We ran optB88-vdW//rev-vdW-DF2 on cyclo[CH(CH2CH3)CH2CH2CH2CH2]* → cyclo[C(CH2CH3)CH2CH2CH2CH2]* + H* on Ir(100) (remark: the same calculation in rev-vdW-DF2 missed its lab check) and found that its activation energy (E_a) relative to the adsorbed reactant state is 0.76 eV and its E_a,app (from the gas-phase reactant) is -0.26 eV.
When a regular O atom near the interface of Al2O3 on cation-terminated In0.5Ga0.5As(001) (1.2 Å into the amorphous Al2O3 from interface 1, the upper cation-terminated (001) face of In0.5Ga0.5As against Al2O3, total charge +1, reaction: H in a bond of the channel → H on the interface's O) is calculated with HISS (remark: one path at one site in one model; the bonds that change differ from those named; not checked against measurements), the E_a (forward) is 1.46 eV, the reverse energy barrier is 1.87 eV and the energy of the final state relative to the initial state is -0.41 eV.
When one H2 molecule in amorphous phase of Hf2Si2O5N2 (energetically preferred site in one glass model, centered 2.58 Å from the nearest atom of the unperturbed network, closest approach H–O at 2.39 Å, guest at rest) is calculated with r2SCAN+rVV10 (remark: a learned potential made the glass), the sum of the net Bader charges of the molecule's atoms is 0.00 e, the intramolecular bond distance is 0.745 Å, the max. glass-atom displacement is 0.11 Å and the glass strain energy is 0.02 eV.
When a self-supporting film (orientation (100), thickness 0.56 nm) of orthorhombic PdSi (palladium monosilicide) in Pnma, no. 62 ([010] transport at 300 K, 8 atomic layers, two Si-terminated surfaces with an as-cut outer Si–Pd interlayer distance of 0.97 Å) is calculated with PBEsol + non-self-consistent spin-orbit coupling on rescaled r2SCAN geometries (remark: not checked against measurements), the G_ball/W is 3.53 G₀/nm, the ballistic conductance per unit cross-sectional area is 0.493 ×10¹⁵ S/m², the ratio of ballistic conductance per cross-sectional area to that of the bulk is 1.00 and the σ/σ_bulk in the constant relaxation time approximation with τ = τ_bulk is 0.558.
When Na replacing Dy (Na_Dy) in C-type dysprosium sesquioxide (at the 8a Wyckoff position with 6 O nearest neighbours, average distance 2.28 Å) is calculated with DD-RSH-CAM, the d_min(Na–O), q = -2 is 2.42 Å and the off-center distance of the Na dopant, charge state -2 is 0.02 Å.
When Hf on La's site next to N on O's site in hexagonal La2O3 in P-3m1 (charge +1, spin 1/2, on the O site with 6 La at a mean 2.73 Å, about C1 symmetry, nucleus: La with 6 O at 2.36 to 2.71 Å and 1 N at 2.75 Å, 2.75 Å from the atom with the most spin) is calculated with r2SCAN on HSE06 geometries (remark: this charge is never the stable one; the isotropic part lacks core polarization), the isotropic part of the ¹³⁹La hyperfine tensor is -12.9 MHz and the lanthanum-139 axial hyperfine parameter b (with A∥ = a + 2b) is 1.96 MHz.
We ran PBEsol on rescaled r2SCAN geometries on the Ti-F pair (Ti on Mo's site and F off-centre on a vacant Mo site) in Mo in Im-3m (108-site supercell, 3.38 Å apart, on lattice sites 2.73 Å apart, sharing no host neighbours, F beside 5 Mo) (remark: the same calculation in r2SCAN missed its lab check on indium's pairs in Cu and Ag; may include binding to the vacancy beside F) and found that its binding energy of the complex (positive if association is favoured) is -0.185 eV.
When a Si atom (in C4H13N2Si; bonded to H and 2 N, and to O of the surface) of the adsorbed product of the step O-H* + SiH(NMe2)3 → O-SiH(NMe2)2* + HNMe2 on hydroxylated (-111) facet of m-HfO2 bearing 2.3 terminal and 2.3 bridging OH groups plus 2.3 adsorbed H2O per nm² (at a coverage of 0.76/nm²) is calculated with PBEsol ΔSCF on r2SCAN+rVV10 geometries (remark: its lab check passed, but had no case like this; the product may have lower forms), the Si 2p3/2 core ionization energy (relative to the vacuum level of the surface with no adsorbate, calibrated using one experimental peak) is 105.86 eV.
When an O atom (bonded to 2 In and 1 Ga; 3.75 Å from the defect) at interstitial H (charge +1; as a hydroxyl; nearest metals In at 2.4 Å, In at 2.4 Å, In at 2.7 Å, Ga at 2.7 Å and Ga at 2.9 Å) in amorphous InGaO_x (In/Ga = 2/1) is calculated with HSE06 on r2SCAN geometries (remark: such values missed their lab check; a learned potential made the glass), the C_Q (e²qQ/h) of ¹⁷O is 4.03 MHz.
When a defect pair of Si replacing In and N replacing O (Si_In–N_O) in bixbyite diindium trioxide in Ia-3, no. 206 (charge +4, C1 symmetry, local vibrational mode: the highest of 6 found about its light atoms, shared by the defect's Si and N) is calculated with r2SCAN meta-GGA (remark: its lab check passed, but had no case like this; the defect has a further local mode, which wasn't calculated), the harmonic vibrational wavenumber is 992 cm^-1, the ω_harm (defect ²⁸Si → ³⁰Si) is 988 cm^-1 and the ν̃_harm (¹⁴N → ¹⁵N at the defect's N) is 968 cm^-1.
When a V adatom on Rh(110) is calculated with transition-state theory on r2SCAN+rVV10 with PBEsol's prefactor (remark: this method missed its lab check on barriers; the adatom is metastable, as it's lower once it enters or rearranges the surface; functionals disagree on its spin; the slab's magnetism may be an artefact; the prefactor is assumed, and may be tenfold off), the rate constant k_ex(25 °C) per path for exchange with a surface atom is 9.2e+08 s⁻¹, the rate constant k_ex(100 °C) per path for exchange with a surface atom is 4.1e+09 s⁻¹, the rate constant k_ex(250 °C) per path for exchange with a surface atom is 2.2e+10 s⁻¹ and the rate constant k_ex(400 °C) per path for exchange with a surface atom is 5.7e+10 s⁻¹.
We ran r2SCAN on HSE06 geometries on Sn replacing Hf (Sn_Hf) in tetragonal HfSiO4 (hafnium(IV) silicate) in I4_1/amd, no. 141 (charge +1, spin 1/2, about C1 symmetry, nucleus: O with 1 Si at 1.66 Å and 1 Hf at 2.12 Å, with the most spin) (remark: in a test radical the isotropic part was over 25% off the all-electron value) and found that its isotropic part of the ¹⁷O hyperfine tensor is -76.9 MHz and its electron–nuclear dipolar coupling constant T for ¹⁷O (A∥ = A_iso + 2T) is -79.6 MHz.
We ran r2SCAN+rVV10 on a free-standing (111) film of 6 cation layers cut from monoclinic (P21/c) ZrO2 (bare, doped with 1 Si for Zr per 49 Å² cell, dopants in the middle layers) (remark: not checked against measurements) and found that its average effective coordination number (ECN) of silicon atoms is 4.0, its average length of the bonds formed by silicon is 1.662 Å, its mean Si Bader charge is 3.19 e and its mean bond-vector change far from the dopant atoms is 0.06 Å.
When Ag replacing Si (Ag_Si) in 4H-carborundum in P6_3mc, no. 186 (4H polytype, charge +1, spin 1, on the hexagonal site of Si, about C1 symmetry, nucleus: C with 3 Si at 1.85 to 1.89 Å and 1 Ag at 2.12 Å, 3.51 Å from the atom with the most spin) is calculated with PBEsol on HSE06 geometries, the ¹³C Fermi contact term a is 7.12 MHz, the ¹³C anisotropic hyperfine parameter b (A∥ = a + 2b) is 8.26 MHz and the N↑ − N↓ in the atom's Voronoi cell is 0.192 electrons.
When Y replacing Zr (Y_Zr) in cubic ZrN (zirconium(III) nitride) in Fm-3m, no. 225 (rich limits from the elemental reference phases or the onset of spontaneous vacancy formation, neglecting secondary compound phases) is calculated with optB86b-vdW on r2SCAN geometries (remark: not checked against measurements), the defect formation energy of dissolved Y, Zr-rich chemical potentials, bulk Y reference is -0.27 eV and the defect formation energy of dissolved Y, N-rich chemical potentials, bulk Y reference is -3.09 eV.
We ran DFT (PBEsol) on rutile TiO2 with 2 Mg for Ti and 4 Sb for Ti in 12 formula units (lowest arrangement found, stress-free, space group Pmmn, the ideal rutile cell's axes a ≤ b, single domain at 0 K and fixed strain) (remark: the same calculation in r2SCAN+rVV10 missed its lab check; undoped rutile TiO2 comes out much too soft) and found that its minimum eigenvalue of the total (electronic + ionic) dielectric tensor is 22.5, its intermediate principal component of the diagonalized static dielectric tensor is 39.0 and its largest principal component of the total (electronic + ionic) static dielectric tensor is 48.7.
When a hydroxyl's O at an O vacancy holding two H (charge +2) in amorphous InZnO_x (In/Zn = 1/1) is calculated with r2SCAN meta-GGA (remark: such values missed their lab check; a learned potential made the glass; some sites aren't minima in HSE06; some sites include a lasting rearrangement of the glass), the mean abs(C_Q) of ¹⁷O over 7 sites is 4.56 MHz, the smallest magnitude of C_Q = e²qQ/h for ¹⁷O among 7 sites is 3.70 MHz, the highest absolute value of C_Q(¹⁷O) across 7 sites is 5.76 MHz and the 1σ scatter of absolute ¹⁷O C_Q values over 7 sites is 0.83 MHz.
We ran transition-state theory on HSE06-D3(BJ)//r2SCAN+rVV10 with a ωB97M-V cluster correction on the etch step (*O)SiF2(CH3) + HCl(g) → *OH + SiClF2(CH3)(g) (HCl breaking the last Si-O back bond) on hydroxylated (101) face of α-cristobalite (SiO2) bearing 4.9 Q³ silanols per nm² (periodic slab with a lateral area of 1.63 nm²) (remark: r2SCAN+rVV10 missed its lab check on barriers) and found that its log10 of the reaction rate per free site in s⁻¹ from the gas phase at 1 Torr and 25 °C is -15.7, its log10 of the reaction rate per free site in s⁻¹ from the gas phase at 1 Torr and 250 °C is -8.2, its log10 of the reaction rate per free site in s⁻¹ from the gas phase at 1 Torr and 600 °C is -4.1, its log₁₀ of the surface reaction rate constant k (s⁻¹) from the adsorbed state at 25 °C is -11.1, its log₁₀ of the surface reaction rate constant k (s⁻¹) from the adsorbed state at 250 °C is -1.4 and its log₁₀ of the surface reaction rate constant k (s⁻¹) from the adsorbed state at 600 °C is 3.8.
We ran HSE06+D3(BJ) on near-interface V_O, amorphous SiO2 on 1L MoS2 (6.5 Å deep in the a-SiO2 layer measured from interface 2, bonded to 2 Si) (remark: one site in one model; a nearby site is lower; a lower state of another sort isn't counted; includes a wider rearrangement of the stack; not converged with the cell's size; this method missed its lab check) and found that its effective correlation energy U for defect charge q = +1 is -3.00 eV.
We ran r2SCAN+rVV10 on the reaction Ge-S + HCl → Ge-Cl + H-S of one molecule with one Ge-S bond in amorphous GeS2 (at one 2.34 Å bond picked for a low transition state, with the attacked Ge bonded to 2 S, and the leaving S to 2 Ge at an angle of 83° to the bond, in the product) (remark: a learned potential made the glass) and found that its distance between the attacked Ge and the leaving S is 2.89 Å, its distance of the molecule's chlorine atom from the attacked germanium atom is 2.22 Å, its separation between the incoming molecule's Cl and the transferred H is 3.38 Å and its leaving S–transferred H separation is 1.36 Å.
We ran r2SCAN meta-GGA on a Zn atom (bonded to 4 O; to 5 O without the defect; 3.41 Å from the defect) at interstitial H (charge -1; as H on metal; nearest metals Zn at 1.5 Å, Zn at 1.8 Å, Zn at 1.9 Å, Zn at 2.9 Å and Zn at 3.4 Å) in In-Ga-Zn oxide (amorphous, 2:1:3 metal atomic ratio) (remark: not checked against measurements; a learned potential made the glass; usually not the lowest form at this charge; includes a lasting rearrangement of the glass; without the cell's charged background, about 0.2 eV higher per unit of positive charge; with the core hole its sign may differ) and found that its ΔE_B(Zn 1s, initial state) with respect to the pristine-film Zn average is 0.29 eV and its change in the atom's initial-state Zn 1s binding energy on introducing the defect is 0.53 eV.
We ran HSE06 ΔSCF on r2SCAN+rVV10 geometries on a surface N atom (bonded to 3 Ga, and to Sn of the adsorbate; 0.1 Å above the adsorbate-free surface's top heavy atom) beside intact adsorbed Sn(NMe2)4 on clean (10-10)-oriented GaN surface (at a coverage of 1.01/nm²) (remark: its lab check passed, but had no case like this) and found that its N 1s core ionization energy (relative to the vacuum level of the surface with no adsorbate, calibrated using one experimental peak) is 402.03 eV and its XPS chemical shift of N 1s from the substrate component is 0.24 eV.
We ran LAK ΔSCF on r2SCAN geometries on the O atom (of those within 4 Å) whose 1s level changes most at an O vacancy (charge +2) in amorphous In-Ga-Zn oxide (In:Ga:Zn = 1:3:2) (remark: not checked against measurements; a learned potential made the glass; without the cell's charged background, about 0.2 eV higher per unit of positive charge; some sites include a lasting rearrangement of the glass) and found that its average O 1s chemical shift from the mean oxygen binding energy in the defect-free film (33 sites) is 0.36 eV, its minimum ΔE_B(O 1s) over 33 sites, referenced to the mean for O in the defect-free film is -0.68 eV, its XPS binding-energy shift of O 1s from the oxygen average in the defect-free film (highest value among 33 sites) is 0.97 eV and its ΔBE(O 1s) vs. the defect-free film's O mean, avg. of the 5 sites bonded to 1 In + 2 Ga is 0.48 eV.
When a Pt adatom on Nb(100) is calculated with r2SCAN+rVV10, the d_min(adatom–Nb) at the saddle point of the lowest-energy hopping path is 2.49 Å, the transition-state height above the clean surface's topmost atom, for the lowest-barrier hop is 2.10 Å, the q_Bader at the saddle point of the easiest hop is -1.00 e and the adatom local spin magnetic moment, magnitude, by Hirshfeld analysis at the saddle of the minimum-barrier hop is 0.00 μ_B.